DFT results

YCsTe3O8 [R-3]
functional: r²SCAN with spin–orbit coupling
magnitude of the valence-band spin splitting: 0.00 meV
valence-band spin-splitting coefficient α: 0.00 eV Å
conduction-band spin splitting: 0.00 meV
conduction-band spin-splitting coefficient α: 0.00 eV Å